Simulation summary

HSE06 predicts that CrSnO2 (space group P6_3/mmc) (up-down-up-down spin configuration) has a density of states N(E) averaged over approximately E_F ± 0.4 eV of 0.073 states/eV per atom, a maximum spin magnetic moment on a single atom of 2.911 μB and a magnetic energy difference ΔE vs. the FM-start calculation of 0.435 meV per Cr atom.